Q: What does HSE06 on r2SCAN geometries give for a Zn atom (bonded to 4 O; 2.89 Å from the defect) at interstitial H (charge -1; as a hydroxyl; nearest metals Ga at 2.4 Å, In at 2.8 Å, In at 2.8 Å, Ga at 2.9 Å and Zn at 2.9 Å) in low-density a-InGaZnO4 (ρ = 5.53 g/cm³) (remark: such values missed their lab check; a learned potential made the glass; it may ionize in a larger cell; metals trap two of the electrons, and in HSE06 such forms are almost never as stable as charge +1; includes a lasting rearrangement of the glass; the sign means little, as η is near 1)?
A: The quadrupole coupling C_Q of ⁶⁷Zn is 19.0 MHz.